Simulation summary

| Formula | Space group | Method | Remark | Result |
|---|---|---|---|---|
| BaBePH | P3m1 | r2SCAN shifted to the HSE06 gap | - | index of refraction at 589 nm for light polarized perpendicular to the c-axis 3.12; n (E ∥ c, λ = 589 nm) 3.05 |
| orthorhombic HgZnTe2 | #26 | r2SCAN+rVV10 | - | average Bader charge of Hg 0.17 e; average Bader charge of Zn 0.60 e; average Bader charge of Te -0.39 e |
| ZrCuIn2 | P4/mmm | r2SCAN meta-GGA | - | K0 102 GPa |
| rhombohedral BiAm3Sn4O14 | #166 | r2SCAN meta-GGA | - | heat of formation -2.34 eV per atom |
| triclinic C12H10CdN6O3 | #2 | r2SCAN+rVV10 shifted to the HSE06 gap | - | long-wavelength index of refraction 1.81; high-frequency dielectric constant 3.28; index of refraction n for 589 nm light 1.87; zero-frequency electronic birefringence Δn(0) 0.297; birefringence at a wavelength of 589 nm 0.358; constringence 19 |
| tetragonal CuMgF4 | #140 | r2SCAN+U | - | Vzz at the Cu nucleus -18.4 ×10²¹ V/m²; Cu-site field-gradient asymmetry parameter 0.01; absolute value of eQV_zz/h at the copper nucleus 98.0 MHz; highest NQR transition frequency for Cu 49.0 MHz; Vzz at the Mg nucleus 0.53 ×10²¹ V/m²; Mg-site field-gradient asymmetry parameter 0.00 |
| tetragonal Mg4NiRh | #123 | r2SCAN meta-GGA | - | interband ε2 at 0.5 eV 34; interband ε2 at 0.75 eV 23; interband ε2 at 1 eV 22; interband ε2 at 1.25 eV 22; interband ε2 at 1.5 eV 21; interband ε2 at 2 eV 12 |
| rhombohedral Sc2ZrCu9 | #166 | r2SCAN meta-GGA | - | interband ε2 at 0.5 eV 103; interband ε2 at 0.75 eV 63; interband ε2 at 1 eV 46; interband ε2 at 1.25 eV 29; interband ε2 at 1.5 eV 21; interband ε2 at 2 eV 14 |
| tetragonal potassium tetraperoxotantalate (K3Ta(O2)4) | #121 | r2SCAN meta-GGA | - | ab-plane hole mass 4.1 m_e; mh* along c 15 m_e |
| BiInSn2Se5 | Cmc21 | r2SCAN+rVV10 | - | E_hull 29 meV atom⁻¹; energy of cohesion 3.34 eV per atom; calculated density 6.32 g/cm^3; formation energy per atom including spin-orbit coupling -0.457 eV per atom |
| tetragonal Hf2NbMn | #123 | r2SCAN meta-GGA | - | interband ε2 at 0.5 eV 94; interband ε2 at 0.75 eV 66; interband ε2 at 1 eV 46; interband ε2 at 1.25 eV 31; interband ε2 at 1.5 eV 24; interband ε2 at 2 eV 14 |
| tetragonal HfZr4N5 | #87 | r2SCAN meta-GGA | - | interband ε2 at 0.5 eV 45; interband ε2 at 0.75 eV 11; interband ε2 at 1 eV 4.3; interband ε2 at 1.25 eV 2.1; interband ε2 at 1.5 eV 1.3; interband ε2 at 2 eV 0.71 |
| tetragonal Ti5Ga2Ge | #140 | r2SCAN meta-GGA | - | theoretical energy band gap 0.00 eV |
| tetragonal yttrium oxyfluoride | - | r2SCAN meta-GGA | elastically unstable | elastic stiffness C11 167 GPa; elastic stiffness C12 18.1 GPa; elastic stiffness C13 83.0 GPa; elastic stiffness C33 197 GPa; elastic stiffness C44 -32.4 GPa; elastic stiffness C66 62.0 GPa |
| K2LaCl5 | Pnma | r2SCAN+rVV10 | - | average Bader volume per K atom 20.3 Å3; average Bader volume per La atom 20.2 Å3; average Bader volume per Cl atom 31.7 Å3 |
| rhombohedral YFeF6 | #148 | r2SCAN+U | - | E_hull 57 meV atom⁻¹; calculated density 3.39 g/cm^3 |
| triclinic C21H14BrClN2 | #2 | r2SCAN+rVV10 | - | absolute value of eQV_zz/h at the chlorine nucleus 68.3 MHz; highest NQR transition frequency for Cl 34.2 MHz |
| Pt2AgAu9 | P4/mmm | r2SCAN meta-GGA | - | DOS(EF) 0.36 per eV per atom |
| Mn6GeSi | P4/mmm | r2SCAN meta-GGA | - | ħω_p (intraband, unscreened) 1.89 eV; smallest eigenvalue of the unscreened plasma frequency tensor 1.80 eV; lowest bulk plasmon energy 18.05 eV; opaque-surface solar absorptance α_sol 42 %; visible light transmission (VLT) through a 10 nm film 19 %; width of the hyperbolic region 0.00 eV |
| HfNi2Cu | Pmmn | r2SCAN meta-GGA | - | Hf 5d electron count per atom (filled states) 3.3; Hf 5d-band center vs. EF (occupied states) -2.91 eV; Ni 3d electron count per atom (filled states) 8.9; Ni 3d-band center vs. EF (occupied states) -1.96 eV; Cu 3d electron count per atom (filled states) 9.7; Cu 3d-band center vs. EF (occupied states) -3.48 eV |
| trigonal Sr3CoRu2O9 | #164 | r2SCAN+U | - | electron mass m* in the basal (ab) plane 3.0 m_e |
| trigonal Sr9Bi3N2 | #164 | r2SCAN+rVV10 | - | Vzz at the N nucleus 0.11 ×10²¹ V/m²; N-site field-gradient asymmetry parameter 0.00; absolute value of eQV_zz/h at the nitrogen nucleus 0.052 MHz; highest NQR transition frequency for N 0.039 MHz |
| K3NbTe2S2 | Fmm2 | HSE06 hybrid DFT | - | theoretical energy band gap 2.04 eV |
| trigonal dimanganese nitride (Mn2N) | #162 | r2SCAN meta-GGA | - | K0 107 GPa |